{"formula": "LiDyS2", "sg": "#164", "xc": "r²SCAN+rVV10", "enthalpy of formation [eV atom⁻¹]": -2.08}
{"formula": "Mg2H(BH4)3", "sg": "#5", "xc": "DFT (r2SCAN)", "density ρ [g cm⁻³]": 0.58, "decomposition energy ΔEd (compound minus competing phases) [meV per atom]": 11, "cohesive energy per atom [eV atom⁻¹]": 3.15}
{"formula": "TlInBr2", "sg": "#59", "xc": "r²SCAN+rVV10", "volume per atom [Å^3/atom]": 32.2}
{"formula": "TaNiAl", "sg": "#63", "xc": "DFT (r2SCAN)", "volume per atom [Å^3/atom]": 13.8}